DFT results

scalar-relativistic r2SCAN predicts that a pair of neutral Re and Tl atoms in vacuum (interaction energy as a fraction of the bare internuclear repulsion, lowest state identified) (remark: not checked against measurements; lacks spin-orbit coupling, which matters here) has a screening function (2 Å apart) of 8.72e-05, a screening function (2.2 Å apart) of 1.64e-05, a screening function (2.4 Å apart) of -1.82e-05 and a screening function (2.6 Å apart) of -3.76e-05.